DFT results

According to PBEsol, NaAlGa (space group P4/nmm) has a phonon-limited resistivity along the c axis at room temperature of 55.47 micro-ohm cm.
At the PBEsol level, TaNbMo2 (space group P4/mmm) (remark: doubtful) shows a phonon-limited resistivity along the c axis at room temperature of 4.554 micro-ohm cm and an electron-phonon coupling constant λ of 0.269.
At the PBEsol level, AlB2-type hafnium diboride (remark: doubtful) shows a phonon-limited resistivity along the c axis at room temperature of 5.471 micro-ohm cm. When it is measured, the resistivity is 11 μΩ cm.
According to PBEsol, trigonal Ag$_3$In (space group #164) has a phonon-limited resistivity along the c axis at room temperature of 5.001 micro-ohm cm, an electron-phonon coupling constant λ of 0.320 and an electron MFP at room temperature of 19.68 nm.